First-principles data

- In2B2SbAs2P (space group Pmm2): PBE average DOS within approximately ±0.2 eV of the Fermi level 0.112 states/eV per atom